Calculated properties

According to r2SCAN+rVV10, monoclinic TaSb2 (10-1) deposited on cubic Rb2O (100) has a shortest distance across the interface of 3.56 Å and an interface dipole of 3.30 eV.